Simulation summary

Sc8CS4 (space group R-3m) by r2SCAN => field gradient Vzz (C) -0.02 ×10²¹ V/m²
HfCo2Ga5 (space group I4/mmm) by r2SCAN => quadrupole coupling size (Co) 17.2 MHz, highest NQR line (Co) 3.68 MHz